Formula	Space group	System	Functional	Lowest Γ-point phonon frequency excluding acoustic modes (imaginary reported as negative) [cm^-1]
Al2H8KRb	Cmmm, no. 65	-	r2SCAN+rVV10	40.29
C4Si3V	P3m1, no. 156	-	MACE-MPA-0 (machine-learned potential)	126.4
K2PtC2	P-3m1	-	DFT-PBEsol	54.19
Ge3Si	P-4m2, no. 115	(100) in-plane biaxial strain of -3%	Tersoff (force field)	164.2